## gas-phase reaction TiEt4 + NH3 → TiEt3(NH2) + C2H6
transition-state theory on ωB97M(2)//PBE0-D3(BJ) results
remark: not checked against measurements; the barrier from the reactants' complex may be much higher
log10 of the pseudo-first-order rate constant in s⁻¹ at 100 Pa of co-reactant and 200 °C: -4.1
log10 of the pseudo-first-order rate constant in s⁻¹ at 100 Pa of co-reactant and 300 °C: -3.1
log10 of the pseudo-first-order rate constant in s⁻¹ at 100 Pa of co-reactant and 400 °C: -2.4